Computed values

Au substituting for Si in β-MoSi2 (P6222) (1 in 18) was studied in r2SCAN, where its computed gap between filled and empty levels equals 0.000 eV.

Within HSEsol, a neutral Sn vacancy (site 2 of 2) in SnO2 (Pnma) (48-atom cell) is found to have a computed gap between filled and empty levels of 1.198 eV, a net spin moment of the cell of 4 μB and a largest spin moment on one atom of 0.758 μB.

Ag3CuF8 (R-3m) was studied in r²SCAN+rVV10, where its computed gap between filled and empty levels equals 0.000 eV.

Mo substituting for Y in fergusonite YNbO4 (C2/c) (1 in 4) was studied in GW (G0W0 from r²SCAN), where its computed gap between filled and empty levels equals 2.547 eV.

Br_Te in a sheet of zirconium monotelluride (1 out of 18) was studied in SG4, where its computed gap between filled and empty levels equals 0.000 eV.

Ti_Ge (site 2 of 2) in 4H-germanium (1 out of 32) was studied in BLYP, where its computed gap between filled and empty levels equals 0.028 eV.

Neutral v_Si (site 3 of 7) in Ge5Si7 (Pm) (24-atom supercell) was studied in r2SCAN, where its computed gap between filled and empty levels equals 0.000 eV.

Within LDA, ZrSn4S2Se8 (P1) is found to have a computed gap between filled and empty levels of 0.037 eV.

Sn_P in CaAuP (P6_3/mmc) (1 out of 8) was studied in r²SCAN0, where its computed gap between filled and empty levels equals 0.000 eV.

Within r2SCAN, Bi_Cu in stannite CZTSe (1 out of 10) is found to have a computed gap between filled and empty levels of 0.000 eV.

In_Zn in Ba3Zn2P4 (C2/m) (1 out of 8) was studied in HSE06, where its computed gap between filled and empty levels equals 0.000 eV.

Within revPBE0, neutral v_Ge (site 1 of 2) in ordered Sn0.25Ge0.75O2 (P2/m) (48-atom supercell) is found to have a computed gap between filled and empty levels of 1.084 eV, a net spin moment of the cell of 4 μB and a largest spin moment on one atom of 0.820 μB.

Neutral In_As (site 4 of 7) in In5Ga2As7 (P1) (28-atom supercell) was studied in PBEsol, where its computed gap between filled and empty levels equals 0.000 eV.

Within r2SCAN, Br_S in ordered HgS0.5Te0.5 (I-42d) (1 out of 8) is found to have a computed gap between filled and empty levels of 0.000 eV.

Within PBEsol, Ga5Al2As4Sb3 (Cm) is found to have a computed gap between filled and empty levels of 0.000 eV.

Within HSE06, Pt_Ta in calcium pyrotantalate (Fd-3m) (1 out of 8) (remark: doubtful: the run may have ended in a false, metastable or unconverged electronic or spin state) is found to have a computed gap between filled and empty levels of 0.000 eV.

Sb substituting for Se (site 1 of 3) in Ag3PSe4 (Pmn21) (1 in 16) was studied in PBEsol (remark: doubtful: the moment doesn't fit the electron count, so bands are partly filled on this k-mesh), where its computed gap between filled and empty levels equals 0.000 eV.

Within HSE06, S_Te (3-fold site) in Sb4Te3 (R-3m) (1 out of 12) is found to have a computed gap between filled and empty levels of 0.036 eV.

Within HSE06, Ag_Mg (site 1 of 2) in clinopyroxene magnesium metagermanate (1 out of 8) is found to have a computed gap between filled and empty levels of 1.823 eV, a net spin moment of the cell of 1 μB and a largest spin moment on one atom of 0.566 μB.

Hg10SSeTe8 (P1) was studied in HSEsol, where its computed gap between filled and empty levels equals 0.047 eV.

Neutral P_i in CaTiP2O8 (C2/m) (36-atom supercell) was studied in DD-r²SCANH, where its computed gap between filled and empty levels equals 2.886 eV, its net spin moment of the cell equals 1 μB and its largest spin moment on one atom equals 0.765 μB.

ordered Ta1.75Nb0.25C (P3m1) was studied in SG4, where its computed gap between filled and empty levels equals 0.000 eV.

Within SOGGA, a neutral Ga-on-As antisite (site 2 of 3) in Ga5AlAs6 (P31m) (36-atom cell) is found to have a computed gap between filled and empty levels of 0.000 eV.

Neutral v_Cr in MgCr2Te4 (Fd-3m) (28-atom supercell) was studied in r²SCANh (remark: doubtful: the moment doesn't fit the electron count, so bands are partly filled on this k-mesh), where its computed gap between filled and empty levels equals 0.000 eV, its net spin moment of the cell equals 18.5 μB and its largest spin moment on one atom equals 3.451 μB.

Au_Ge (5-fold site) in germanium telluride (P4/m) (1 out of 16) was studied in HSE06, where its computed gap between filled and empty levels equals 0.000 eV.

Within HLE16, a neutral Sb vacancy in K4Ag2SbBi (Amm2) (32-atom cell) is found to have a computed gap between filled and empty levels of 0.000 eV.

Neutral P_Ga (next to 2 As and 2 Sb) in Ga6PAs2Sb3 (Cm) (36-atom supercell) was studied in PBEsol (remark: doubtful), where its computed gap between filled and empty levels equals 0.000 eV.

N_O (4-fold site) in barium carbonate (Imm2) (1 out of 18) was studied in HSE06, where its computed gap between filled and empty levels equals 3.471 eV, its net spin moment of the cell equals 1 μB and its largest spin moment on one atom equals 0.586 μB.

Within rev-vdW-DF2, neutral K_Au in KNa2Au3P2 (R-3m) (32-atom supercell) is found to have a computed gap between filled and empty levels of 0.102 eV.

K substituting for Ca in CaGe2O5 (Pbam) (1 in 4) was studied in r²SCAN+D3(BJ), where its computed gap between filled and empty levels equals 0.830 eV.

Br_S (site 3 of 4) in ordered Hf0.5Zr0.5SSe (P3m1) (1 out of 12) was studied in PBEsol, where its computed gap between filled and empty levels equals 0.000 eV.

N substituting for C in YScCS (R3m) (1 in 13) was studied in LDA, where its computed gap between filled and empty levels equals 0.000 eV.